First-principles data

NaNiSn (space group Pnma) was studied in DFT-r2SCAN, where its formation energy equals -0.1 eV per atom. Mg3Pd (space group P63/mmc) was studied in DFT-r2SCAN, where its formation energy equals -0.4 eV per atom. Within DFT-r2SCAN, Sc6IrO12 (space group R-3) is found to have a formation energy of -3.2 eV per atom. Within DFT-r2SCAN, InAsS4 (space group I-4) is found to have a formation energy of -0.3 eV per atom. Within DFT-r2SCAN, Tb3Ni6Sn5 (space group Immm) is found to have a formation energy of -0.5 eV per atom. Within DFT-r2SCAN, VCrGeC (space group P-3m1) is found to have a formation energy of -0.3 eV per atom. BaCd (space group Cmcm) (no spin) was studied in DFT-r2SCAN, where its formation energy equals -0.3 eV per atom. Within DFT-r2SCAN, Li2RhGa (space group Fm-3m) is found to have a formation energy of -0.3 eV per atom. Within DFT-r2SCAN, La3Zn2Ge2 (space group Immm) (no spin) is found to have a formation energy of -0.8 eV per atom. LaMg2Cu2 (space group C2/m) was studied in DFT-r2SCAN, where its formation energy equals -0.2 eV per atom. Within DFT-r2SCAN, V2PtC (space group P63/mmc) is found to have a formation energy of -0.6 eV per atom. Within rev-vdW-DF2, As2TeS2 (space group C2/m) is found to have a formation energy of -0.1 eV per atom. Within DFT-r2SCAN, CeTiGe (space group P4/nmm) is found to have a formation energy of -0.7 eV per atom. Sr3LaAu4 (space group Im-3m) was studied in DFT-r2SCAN, where its formation energy equals -0.8 eV per atom. Within DFT-r2SCAN, Ag4CdGe2S7 (space group Cc) is found to have a formation energy of -0.4 eV per atom. Within r2SCAN+rVV10, InGaSeS2 (space group Cmc21) is found to have a formation energy of -0.8 eV per atom. MoRu3 (space group P-6m2) was studied in DFT-r2SCAN, where its formation energy equals 0.1 eV per atom. V3C (space group C2221) was studied in DFT-r2SCAN, where its formation energy equals -0.4 eV per atom. Within DFT-r2SCAN, kesterite AgCuZnSnSe4 is found to have a formation energy of -0.4 eV per atom. Within DFT-r2SCAN, TiNbB2 (space group Amm2) is found to have a formation energy of -0.9 eV per atom. RhPdSb (space group P4/nmm) was studied in DFT-r2SCAN, where its formation energy equals -0.5 eV per atom. Within DFT-r2SCAN, LaNiIrO6 (space group P312) is found to have a formation energy of -1.7 eV per atom. Within DFT-r2SCAN, CaCo5P3 (space group Cmcm) is found to have a formation energy of -0.6 eV per atom. A-site-ordered perovskite Cu3Mn4ThO12 was studied in DFT-r2SCAN, where its formation energy equals -2.0 eV per atom. V3MoO6 (space group R3) was studied in r2SCANh, where its formation energy equals -2.6 eV per atom. Tm5Ir19P12 (space group P-62m) was studied in DFT-r2SCAN, where its formation energy equals -0.9 eV per atom. Within DFT-r2SCAN, CaCoN (space group P42/mmc) is found to have a formation energy of -0.7 eV per atom. Within rev-vdW-DF2, InAsTe3 (space group Cmc21) is found to have a formation energy of -0.1 eV per atom. Within DFT-r2SCAN, SrAuGa (space group Imm2) is found to have a formation energy of -0.7 eV per atom. Within DFT-r2SCAN, Gd4CoCd (space group F-43m) is found to have a formation energy of -0.2 eV per atom. Within DFT-r2SCAN, Ti4CN2 (space group Cmcm) is found to have a formation energy of -1.4 eV per atom. Within DFT-r2SCAN, BaSr3Y2Os2O12 (space group Pn-3) is found to have a formation energy of -2.7 eV per atom.